Simulation summary

r²SCAN predicts that Al25Te2P27 in R3m (far pair) has a minimum Te–Te separation of 6.758 Å.